{"compound": "NiAgCu2In8", "space_group": "C222", "method": "HISS", "density of states within about 0.4 eV of the Fermi level [states/eV per atom]": 0.309}
{"compound": "In2AsBi(110)", "space_group": "#122", "system": "4.6 Å film", "method": "hybrid DFT (HSE06)", "computed smallest direct gap [eV]": 1.932}